Computed values

According to DFT-HSE06, a complex of magnesium on a lattice site and boron on a lattice site in carbon in Fd-3m (charge +1, spin 1, about C3v symmetry, nucleus: C with 4 C at 1.53 to 1.54 Å, 3.74 Å from the atom with the most spin, mean of 6 alike) has a principal ¹³C hyperfine value (smallest in size) of 1.47 MHz, a principal ¹³C hyperfine value (middle in size) of 1.60 MHz, a principal ¹³C hyperfine value (largest in size) of 3.78 MHz and a core-polarization part of the isotropic ¹³C hyperfine coupling of -0.59 MHz. According to DFT-HSE06, a complex of sulfur incorporated on the oxygen sublattice and carbon incorporated on the oxygen sublattice in baddeleyite-type hafnia (charge -1, spin 1/2, on the O site with 4 Hf at a mean 2.20 Å and the O site with 3 Hf at a mean 2.08 Å, about C1 symmetry, nucleus: C with 4 Hf at 2.17 to 2.26 Å and 1 S at 2.39 Å, part of the defect and with the most spin) (remark: this charge is never the stable one) has a principal ¹³C hyperfine value (smallest in size) of 1.13 MHz, a principal ¹³C hyperfine value (middle in size) of 1.68 MHz, a principal ¹³C hyperfine value (largest in size) of 138 MHz and a core-polarization part of the isotropic ¹³C hyperfine coupling of -52.6 MHz. According to DFT-HSE06, a complex of scandium incorporated on the silicon sublattice and oxygen incorporated on the carbon sublattice in 4H-silicon carbide (4H polytype, charge 0, spin 1/2, on the hexagonal site of C and the quasi-cubic site of Si, about C1 symmetry, nucleus: C with 4 Si at 1.86 to 1.89 Å, 1.86 Å from the atom with the most spin, the higher in isotropic coupling's size of 2 such) has a principal ¹³C hyperfine value (smallest in size) of 18.1 MHz, a principal ¹³C hyperfine value (middle in size) of 18.2 MHz, a principal ¹³C hyperfine value (largest in size) of 34.2 MHz and a core-polarization part of the isotropic ¹³C hyperfine coupling of -4.33 MHz. According to DFT-HSE06, a complex of a nitrogen-on-boron antisite defect and carbon incorporated on the boron sublattice in hexagonal boron nitride (at the measured lattice, charge 0, spin 1/2, about C1 symmetry, nucleus: C with 3 N at 1.28 to 1.42 Å, part of the defect, 2.89 Å from the atom with the most spin) has a principal ¹³C hyperfine value (smallest in size) of 0.10 MHz, a principal ¹³C hyperfine value (middle in size) of 1.69 MHz, a principal ¹³C hyperfine value (largest in size) of 11.7 MHz and a core-polarization part of the isotropic ¹³C hyperfine coupling of -4.38 MHz. At the DFT-HSE06 level, a complex of lanthanum incorporated on the aluminum sublattice and carbon incorporated on the aluminum sublattice in alpha-aluminum oxide (charge +2, spin 1/2, about C1 symmetry, nucleus: C with 3 O at 1.28 to 1.30 Å, part of the defect, 2.64 Å from the atom with the most spin) shows a principal ¹³C hyperfine value (smallest in size) of -0.40 MHz, a principal ¹³C hyperfine value (middle in size) of -0.80 MHz, a principal ¹³C hyperfine value (largest in size) of 1.39 MHz and a core-polarization part of the isotropic ¹³C hyperfine coupling of 0.01 MHz. At the DFT-HSE06 level, a complex of hafnium incorporated on the aluminum sublattice and carbon incorporated on the nitrogen sublattice in wurtzite aluminum nitride in P6_3mc (charge +1, spin 1/2, about C3v symmetry, nucleus: C with 3 Al at 1.97 Å and 1 Hf at 2.09 Å, part of the defect and with the most spin) shows a principal ¹³C hyperfine value (smallest in size) of -3.15 MHz, a principal ¹³C hyperfine value (middle in size) of -3.15 MHz, a principal ¹³C hyperfine value (largest in size) of 174 MHz and a core-polarization part of the isotropic ¹³C hyperfine coupling of -66.5 MHz.